Simulation summary

rhombohedral Sn2Te3 (space group No. 166) | r²SCAN+rVV10 | calculated E_gap 0.0 eV
cubic MoCr4Ir (space group No. 216), Co(Ir), 1/4 substitution | MS0 | DOS within ~0.4 eV of E_F 0.942 states/eV per atom | spin polarisation of the electronic states near the Fermi level -9.29 % | total spin magnetic moment of the cell 1.417 μB | largest single-site spin moment (m_max) 1.735 μB
hexagonal V3S4 (trivanadium tetrasulfide) (space group No. 176), Cl(S) (4-fold site), 1/16 substitution | LDA (remark: doubtful: it includes the strain energy of another functional's geometry) | energy of substitution 0.4 eV
hexagonal KYO2(11-20) (space group No. 194), 8.6 Å slab | r2SCAN | surface formation energy 1.2 J m⁻²
monoclinic V2NiSi2 (space group No. 12) | TM | DOS within ~0.2 eV of E_F 0.476 states/eV per atom
rhombohedral Ag4Cu3Al (space group No. 160) | EAM (force field) | bulk modulus B 115 GPa
orthorhombic Pd3Ge(010) (space group No. 62), 3.9 Å slab | r²SCAN+SOC | work function Φ 4.5 eV
tetragonal SrCa2Pd2 (space group No. 127), Au(Pd), 1/12 substitution | SCAN+rVV10 | DOS within ~0.4 eV of E_F 0.417 states/eV per atom
orthorhombic Pd5Cu2Sb (space group No. 69), neutral Sb(Cu) (site 1 of 2), vs. pure elements, 32 atoms/cell | r2SCAN | energy of formation -0.7 eV
monoclinic Co2Pd3Ni (space group No. 8), Ga(Ni), 1/6 substitution | HSE06 (remark: doubtful: the cells may be in different spin or electronic states, so their differences needn't come from the stated change) | energy of substitution -0.8 eV
monoclinic In3Ga2As2PSb2 (space group No. 5) | PET-OMat-S (machine-learned potential) | G_VRH 26.37 GPa | Young's modulus (Voigt–Reuss–Hill average) 66.70 GPa | highest phonon frequency at q = 0 for the cell used in the calculation 291.7 cm⁻¹ | mixing enthalpy with respect to I-4m2 In3Ga2As3Sb2 and I-4m2 In3Ga2P3Sb2 1.144 meV per atom | Hill-averaged Poisson ratio 0.265 | Vickers hardness (empirical model) 3.981 GPa
CrGe2F6 (space group P-1), sheet, 2 layers | HSE06 | m_e* 0.95 m₀